DFT results

Crystal; System; Functional; Remark; BE (positive if bound) vs. 2 separate interstitial F 6.0 Å into a-HfO2, EF set at the a-HfO2 VBM [eV]; Energy gained by binding 2 separate interstitial F atoms from 6.0 Å into a-HfO2 (positive if bound), EF at the middle of the a-HfO2 band gap [eV]
vacant O site with 2 additional F near the a-HfO2/a-SiO2 interface (model #2); depth in a-HfO2 = 1.0 Å, relative to interface 1; DFT (r2SCAN); "one site in one model; a lower structure may be missing; not checked against measurements"; 2.72; 2.72